Task: estimate the r2SCAN result for ScFe2Ga2C (P4/mmm).
Answer: DOS(EF) 0.56 per eV per atom

Task: estimate the r2SCAN result for SrPd4As6 (C2/c).
Answer: DOS(EF) 0.028 per eV per atom

Q: What does r2SCAN give for Sr2Zn4AlGe3 (P-4m2)?
A: The DOS(EF) is 0.22 per eV per atom.

Q: What does r2SCAN give for Sr2Pt3Zn5 (Ibam)?
A: The DOS(EF) is 0.43 per eV per atom.

Task: estimate the r2SCAN result for Y2Fe12As7 (P-6).
Answer: DOS(EF) 0.52 per eV per atom

Task: estimate the r2SCAN result for Sc2WRuC3 (Cm).
Answer: DOS(EF) 0.35 per eV per atom

Task: estimate the r2SCAN result for VIr6Al5 (Immm).
Answer: DOS(EF) 0.16 per eV per atom

Task: estimate the r2SCAN result for Pt3Au2Ga8 (Cmmm).
Answer: DOS(EF) 0.30 per eV per atom

Task: estimate the r2SCAN result for FeRh3Ga4 (P4/mmm).
Answer: DOS(EF) 0.31 per eV per atom

Q: What does r2SCAN give for V2Rh9Al (P4/mmm)?
A: The DOS(EF) is 0.64 per eV per atom.

Task: estimate the r2SCAN result for PdSe2S2 (P-1).
Answer: DOS(EF) 0.45 per eV per atom

Q: What does r2SCAN give for Sc3Ir2Au (P4/mmm)?
A: The DOS(EF) is 0.37 per eV per atom.

Q: What does r2SCAN give for Sc2MnNi9 (P4/mmm)?
A: The DOS(EF) is 0.58 per eV per atom.

Q: What does r²SCAN+U give for Ag2NiRhO4 (P2/m)?
A: The DOS(EF) is 0.40 per eV per atom.

Q: What does r2SCAN give for Nb6PtSb (Pm-3)?
A: The DOS(EF) is 1.40 per eV per atom.

Q: What does r2SCAN give for Y5Co2 (C2/c)?
A: The DOS(EF) is 0.94 per eV per atom.

Q: What does r2SCAN give for MnPd3Au2 (Cmmm)?
A: The DOS(EF) is 0.33 per eV per atom.

Task: estimate the r2SCAN result for Nb3VRu (C2/m).
Answer: DOS(EF) 0.62 per eV per atom

Task: estimate the r2SCAN result for HfCo2Au (P4/mmm).
Answer: DOS(EF) 0.28 per eV per atom

Q: What does r2SCAN give for Y4C2Te (Cmcm)?
A: The DOS(EF) is 0.35 per eV per atom.

Q: What does r2SCAN give for Ba2Pt2Al (C2/c)?
A: The DOS(EF) is 0.25 per eV per atom.

Q: What does r2SCAN give for IrZn7 (Fm-3m)?
A: The DOS(EF) is 0.37 per eV per atom.

Task: estimate the r2SCAN result for Mg2AgIn (I4/mmm).
Answer: DOS(EF) 0.33 per eV per atom

Q: What does r²SCAN+rVV10 give for TaNb2S6 (C2/m)?
A: The DOS(EF) is 0.41 per eV per atom.